Computed values

formula  case  functional  remark  result
a parallel bilayer of WSe2 in AbA BcB stacking  under a vertical pressure of 1 GPa, sites lettered from the bottom, anions in capitals  rev-vdW-DF2 with spin-orbit coupling  not checked against measurements  VBM energy at K with the top-side vacuum level set to zero -5.089 eV; VBM weight on layer 1 from the bottom 1 %; VBM weight on layer 2 from the bottom 99 %; conduction-band minimum (CBM) located 0.56 of the way from Γ to K, measured from the upper-surface vacuum level -4.024 eV; proportion of the conduction-band-edge state localised in layer 1 from the bottom 62 %; proportion of the conduction-band-edge state localised in layer 2 from the bottom 38 %
5-layer stack of MoS2 in AbA CaC BcB CbC BaB stacking  sites lettered from the bottom, anions in capitals  optB86b-vdW  not checked against measurements  valence band edge referenced to the upper vacuum level -5.529 eV; conduction band edge with respect to the vacuum level above the slab -4.568 eV